Computed values

According to r2SCAN, AlCuMg2Se4 in Pmn21 has a volume per atom of 23.9 A^3/atom.